Computed values

CsEuTaS4 (P2_1/m) | r²SCAN+rVV10 | saturation magnetization 0.39 T
Cs3Y3PuO8 (R-3m) | r²SCAN+U | saturation magnetization 0.16 T
Ac2TcO6 (P21/c) | r²SCAN | saturation magnetization 0.082 T
Lu6RuO12 (R-3) | r²SCAN | saturation magnetization 0.097 T | spin polarization of the density of states at the Fermi level 98 %
Tl2Pu2Cl7 (Cmmm) | r²SCAN+U | saturation magnetization 0.38 T | spin polarization of the density of states at the Fermi level 100 %
CsCaNpCl6 (P-31c) | r²SCAN+U | saturation magnetization 0.14 T
MoCrIr6 (P-6m2) | r²SCAN | saturation magnetization 0.14 T | spin polarization of the density of states at the Fermi level 41 %
K2NpBr2Cl4 (C2/m) | r²SCAN+rVV10 | saturation magnetization 0.12 T
Ni3Rh4Ir (C2/m) | r²SCAN | saturation magnetization 0.55 T | spin polarization of the density of states at the Fermi level -27 %
Pb2NpCl8 (C2/m) | r²SCAN+rVV10 | saturation magnetization 0.11 T
InCr2S4 (Fd-3m) | r²SCAN | saturation magnetization 0.57 T | spin polarization of the density of states at the Fermi level 77 %
Na3Np2VSe6 (C2/m) | r²SCAN | saturation magnetization 0.39 T | spin polarization of the density of states at the Fermi level 100 %